{"formula": "reaction MoH₂Cl₂⁺(g, rearranged) → MoH₂Cl(g) + Cl⁺(g)", "xc": "ωB97M-V//ωB97X-D3(BJ)", "remark": "not checked against measurements; a ground state's spin is unsure", "dissociation energy (T = 0 K) [eV]": 8.21}
{"formula": "gas-phase dissociation BMe2(NH2)⁺ → BMe2⁺ + NH2", "xc": "ωB97M-V//ωB97X-D3(BJ)", "remark": "not checked against measurements", "dissociation energy (T = 0 K) [eV]": 2.10}
{"formula": "gas-phase dissociation SnHMe⁺ (rearranged) → SnH + CH3⁺", "xc": "ωB97M-V//ωB97X-D3(BJ)", "remark": "not checked against measurements", "dissociation energy (T = 0 K) [eV]": 4.91}
{"formula": "gas-phase cleavage of the parent ion TaCl₃Br⁺ into the fragment ion TaCl₃⁺ and atomic Br", "xc": "ωB97M-V//ωB97X-D3(BJ)", "remark": "not checked against measurements", "dissociation energy (T = 0 K) [eV]": 4.01}
{"formula": "elimination of neutral OH from gaseous CF₃OH⁻ (a loosely bound anionic complex) to form CF₃⁻", "case": "parent molecule: trifluoromethanol", "xc": "ωB97M-V//ωB97X-D3(BJ)", "remark": "not checked against measurements", "dissociation energy (T = 0 K) [eV]": 3.67}
{"formula": "gas-phase dissociation InHMeCl⁻ → InHMe + Cl⁻", "xc": "ωB97M-V//ωB97X-D3(BJ)", "remark": "not checked against measurements", "dissociation energy (T = 0 K) [eV]": 1.63}
{"formula": "gas-phase dissociation TiCpH⁻ → TiCp⁻ + H", "xc": "ωB97M-V//ωB97X-D3(BJ)", "remark": "not checked against measurements; a ground state's spin is unsure; more diffuse functions might bind the anion more", "dissociation energy (T = 0 K) [eV]": 2.89}
{"formula": "gas-phase dissociation GeCl4(NMe3)⁻ (in loosely held pieces) → GeCl3(NMe3) + Cl⁻", "xc": "ωB97M-V//ωB97X-D3(BJ)", "remark": "not checked against measurements", "dissociation energy (T = 0 K) [eV]": 1.69}
{"formula": "gas-phase dissociation SH(OiPr)⁺ → SH⁺ + OiPr", "xc": "ωB97M-V//ωB97X-D3(BJ)", "remark": "not checked against measurements; the ion is at best metastable", "dissociation energy (T = 0 K) [eV]": 4.51}
{"formula": "gas-phase dissociation SiMe2Br⁻ → SiMeBr⁻ + CH3", "xc": "ωB97M-V//ωB97X-D3(BJ)", "remark": "not checked against measurements", "dissociation energy (T = 0 K) [eV]": 3.14}
{"formula": "the gas-phase dissociation RhCp(CO)(CNMe)⁻ → Rh(CO)(CNMe) + Cp⁻", "case": "CNMe: methyl isocyanide", "xc": "ωB97M-V//ωB97X-D3(BJ)", "remark": "not checked against measurements", "dissociation energy (T = 0 K) [eV]": 1.66}
{"formula": "gas-phase dissociation ZnEt(NEtMe)⁺ → ZnEt + NEtMe⁺ (rearranged)", "xc": "ωB97M-V//ωB97X-D3(BJ)", "remark": "not checked against measurements", "dissociation energy (T = 0 K) [eV]": 0.94}
{"formula": "gas-phase dissociation nPrCHO⁺ → CH2CH2CHO⁺ (much stretched) + CH3", "case": "parent molecule: butanal", "xc": "ωB97M-V//ωB97X-D3(BJ)", "remark": "not checked against measurements; DFT may falsely share the charge between the ion's pieces", "dissociation energy (T = 0 K) [eV]": 2.17}
{"formula": "loss of neutral SiH₃ from Al(SiH₃)Cl⁻ to form AlCl⁻ in the gas phase", "xc": "ωB97M-V//ωB97X-D3(BJ)", "remark": "not checked against measurements", "dissociation energy (T = 0 K) [eV]": 2.82}
{"formula": "loss of OH from gas-phase V(OH)₃⁺ to form V(OH)₂⁺", "xc": "ωB97M-V//ωB97X-D3(BJ)", "remark": "not checked against measurements", "dissociation energy (T = 0 K) [eV]": 3.76}
{"formula": "the gas-phase dissociation LaMeCl2⁺ → LaMeCl⁺ + Cl", "xc": "ωB97M-V//ωB97X-D3(BJ)", "remark": "not checked against measurements", "dissociation energy (T = 0 K) [eV]": 2.75}
{"formula": "gas-phase dissociation Hf(CF3)(OMe)3⁺ (rearranged) → Hf(OMe)3 + CF3⁺", "xc": "ωB97M-V//ωB97X-D3(BJ)", "remark": "not checked against measurements", "dissociation energy (T = 0 K) [eV]": 3.83}
{"formula": "unimolecular decomposition of the isolated MnI(CO)₅ cation to MnI(CO)₄ + CO⁺", "xc": "ωB97M-V//ωB97X-D3(BJ)", "remark": "not checked against measurements; the double hybrid and the other functionals disagree", "dissociation energy (T = 0 K) [eV]": 7.27}
{"formula": "gas-phase dissociation CF3OCF=CF2⁻ → CF3OCCF2⁻ + F", "case": "parent molecule: perfluoro(methyl vinyl ether)", "xc": "ωB97M-V//ωB97X-D3(BJ)", "remark": "not checked against measurements", "dissociation energy (T = 0 K) [eV]": 2.78}
{"formula": "gas-phase dissociation SiMeBr2⁻ → SiBr2⁻ + CH3", "xc": "ωB97M-V//ωB97X-D3(BJ)", "remark": "not checked against measurements", "dissociation energy (T = 0 K) [eV]": 3.09}
{"formula": "gas-phase dissociation AlMeBr⁺ → AlMe⁺ + Br", "xc": "ωB97M-V//ωB97X-D3(BJ)", "remark": "not checked against measurements", "dissociation energy (T = 0 K) [eV]": 3.76}
{"formula": "gas-phase dissociation CH2=C=O⁻ → CH2C + O⁻", "case": "parent molecule: ketene", "xc": "ωB97M-V//ωB97X-D3(BJ)", "remark": "not checked against measurements; the ion is at best metastable", "dissociation energy (T = 0 K) [eV]": 5.46}
{"formula": "cleavage of free NOI⁺ into NI and O with the charge retained on the O fragment", "xc": "ωB97M-V//ωB97X-D3(BJ)", "remark": "not checked against measurements", "dissociation energy (T = 0 K) [eV]": 10.22}
{"formula": "gas-phase dissociation ZrEtCl3⁻ → ZrEtCl2 + Cl⁻", "xc": "ωB97M-V//ωB97X-D3(BJ)", "remark": "not checked against measurements", "dissociation energy (T = 0 K) [eV]": 2.73}